Calculated properties

Within a collision-limit estimate on PBE0-D3(BJ), the gas-phase reaction Te(OiPr)2 → Te(OiPr) + OiPr (remark: not checked against measurements) is found to have an upper-limit estimate of log10(k_∞ / s⁻¹) at T = 200 °C of -5.1, an upper-limit estimate of log10(k_∞ / s⁻¹) at T = 300 °C of -0.7 and an upper-limit estimate of log10(k_∞ / s⁻¹) at T = 400 °C of 2.5.

A surface O atom (bonded to H and Si, and to Hf of the adsorbate; level with the adsorbate-free surface's top heavy atom) beside the adsorbed product of the step O-Hf(NEtMe)3* + MeOH → O-Hf(NEtMe)2(OMe)* + HNEtMe (earlier: Hf(NEtMe)4 binds at O-H and loses NEtMe as HNEtMe) on silanol-terminated SiO2 (α-cristobalite, (101) face) with 4.9 single ≡Si–OH sites per nm² (θ = 0.61 nm⁻²) was studied in r2SCAN ΔSCF on r2SCAN+rVV10 geometries (remark: its lab check passed, but had no case like this; the product may have lower forms), where its O 1s core-level binding energy (CLBE, from the surface's pre-adsorption vacuum level, aligned to one measured peak) equals 538.87 eV, its XPS chemical shift of O 1s from the substrate component equals 0.89 eV, its initial-state component of the O 1s binding energy shift with respect to the substrate line equals 0.75 eV and its screening component of the substrate-referenced oxygen 1s binding-energy shift equals 0.14 eV.

conversion of the ring substituent C(CH3)2 to C(CH2)(CH3) in adsorbed cyclo[C(C(CH3)2)CH(O)CHC(CH2)CHCH], with release of H* onto Ru(0001) was studied in rev-vdW-DF2 (remark: not checked against measurements), where its ΔE_r (each adsorbed species calculated separately) equals -0.76 eV.

Within r2SCAN+rVV10, HfCl4 adsorbed on the clean, buckled-dimer Si(100)-p(2×2) surface (0.85 intact molecules per nm²) (remark: at best metastable, as a reacted form is lower in r2SCAN+rVV10) is found to have a shortest Hf-Si bond length between adsorbate and surface of 2.99 Å, a shortest Cl-Si bond length between adsorbate and surface of 2.28 Å and a largest Hf-Cl bond length change upon adsorption of 0.239 Å.

(Sr, Ti)-codoped w-GaN with Sr on 8.33% and Ti on 8.33% of cation sites (σ = 0, single SQS configuration, Ga40Sr4Ti4N48) was studied in r2SCAN+rVV10 (remark: not checked against measurements), where its a lattice parameter equals 3.253 Å and its cell length c equals 5.237 Å.

An N atom (bonded to N, and to 3 W of the surface; one of 2 alike) of intact adsorbed N2 on bare W(110) (coverage 0.88 per nm²) was studied in RPBE ΔSCF on r2SCAN+rVV10 geometries (remark: not checked against measurements), where its N 1s binding energy shift relative to N bonded to N in gas-phase N2, after adding the work function of the adsorbate-free surface equals -6.43 eV.

Within r2SCAN+rVV10, the reaction O-H* + Hf(NMe2)4 → O-Hf(NMe2)3* + HNMe2 (first ligand exchange) on TiN(111), with a full layer of O in the places of the next N, and H on one O in three (0.93 nm² cell) (remark: this method missed its lab check on barriers; no saddle was found) is found to have a forward barrier from the beginning of the reaction path of 0.00 eV.

Within PBE0-D3(BJ), gaseous YI2 is found to have an interatomic distance between the central yttrium atom and the iodine atom of the ligand of 2.793 Å, an IAO charge on the central Y of 0.72 e and a Bader partial charge on the Y centre of 1.38 e.